Computed values

B3LYP-D4/C-PCM with no outer waters gives the [Ge(C2H4O2)(OH)(H2O)]⁺ cation in water (distorted trigonal pyramidal, singlet, ligand bound by 1 carboxyl O, protonated at carboxyl O; ligand, in any protonation state: acetate) a Ge–O(carboxyl) bond length of 2.058 Å, a bond length R(Ge–OH) of 1.874 Å and a Ge–OH₂ distance of 2.101 Å.